| formula | symmetry | system | theory | remark | result |
|---|---|---|---|---|---|
| SnGa4Pd3Ba2 | C222 | - | rev-vdW-DF2 | - | density of electronic states g(E) within roughly 0.4 eV on either side of the Fermi level 0.545 states/eV per atom |
| GaZnNO | Pmc21 | (010)-oriented surface, 5.6 Å film | HSE06 | - | surface formation energy 1.30 J m⁻² |
| Pd12PtCuVTa | Immm | - | PET-OMAD-S (machine-learned potential) | - | ΔH_f -0.27 eV per atom |
| AgYCa2 | P4mm | (110)-oriented surface, 12.9 Å film | optB88-vdW | doubtful | density of electronic states g(E) within roughly 0.2 eV on either side of the Fermi level 1.140 states/eV per atom |